Calculated properties

Formula  Symmetry  Functional  Result
LaNiRhSnSb  P4/nmm  r2SCAN meta-GGA  electrons per atom (filled shells, La 5d) 2.2; band centre from the Fermi level (filled shells, La 5d) -2.63 eV; electrons per atom (filled shells, La 4f) 0.2; band centre from the Fermi level (filled shells, La 4f) -1.78 eV; electrons per atom (filled shells, Ni 3d) 8.9; band centre from the Fermi level (filled shells, Ni 3d) -2.10 eV
intermetallic La2Ni2Zn  Cmmm  r2SCAN meta-GGA  electrons per atom (filled shells, La 5d) 2.5; band centre from the Fermi level (filled shells, La 5d) -2.08 eV; electrons per atom (filled shells, La 4f) 0.2; band centre from the Fermi level (filled shells, La 4f) -1.48 eV; electrons per atom (filled shells, Ni 3d) 8.9; band centre from the Fermi level (filled shells, Ni 3d) -1.79 eV
intermetallic PtAu5  Cmmm  r2SCAN meta-GGA  electrons per atom (filled shells, Pt 5d) 9.2; band centre from the Fermi level (filled shells, Pt 5d) -2.35 eV; electrons per atom (filled shells, Au 5d) 9.7; band centre from the Fermi level (filled shells, Au 5d) -4.17 eV
barium lanthanum rhenium nitride BaLaReN4  P2_1/m  r2SCAN meta-GGA  electrons per atom (filled shells, Re 5d) 4.3; band centre from the valence band top (filled shells, Re 5d) -3.82 eV; electrons per atom (filled shells, N 2p) 4.1; band centre from the valence band top (filled shells, N 2p) -1.87 eV
intermetallic Mn2Ir9Zn  P4/mmm  r2SCAN meta-GGA  electrons per atom (filled shells, Mn 3d) 5.6; band centre from the Fermi level (filled shells, Mn 3d) -2.82 eV; electrons per atom (filled shells, Ir 5d) 8.0; band centre from the Fermi level (filled shells, Ir 5d) -3.38 eV; electrons per atom (filled shells, Zn 3d) 10; band centre from the Fermi level (filled shells, Zn 3d) -7.19 eV
rubidium lead fluoride Rb2PbF4  Pbam  r2SCAN meta-GGA  electrons per atom (filled shells, Rb 4p) 6.0; band centre from the valence band top (filled shells, Rb 4p) -8.73 eV; electrons per atom (filled shells, Pb 6s) 1.9; band centre from the valence band top (filled shells, Pb 6s) -4.87 eV; electrons per atom (filled shells, Pb 6p) 0.7; band centre from the valence band top (filled shells, Pb 6p) -3.17 eV
MgIrPdSn  F-43m  r2SCAN meta-GGA  electrons per atom (filled shells, Ir 5d) 8.5; band centre from the Fermi level (filled shells, Ir 5d) -2.74 eV; electrons per atom (filled shells, Pd 4d) 9.5; band centre from the Fermi level (filled shells, Pd 4d) -3.63 eV; electrons per atom (filled shells, Sn 5s) 1.4; band centre from the Fermi level (filled shells, Sn 5s) -8.86 eV
barium copper palladium oxide BaCu3Pd4O12  Im-3  r2SCAN+U  electrons per atom (filled shells, Ba 5p) 5.9; band centre from the Fermi level (filled shells, Ba 5p) -10.23 eV; electrons per atom (filled shells, Cu 3d) 9.2; band centre from the Fermi level (filled shells, Cu 3d) -3.60 eV; electrons per atom (filled shells, Pd 4d) 7.9; band centre from the Fermi level (filled shells, Pd 4d) -4.08 eV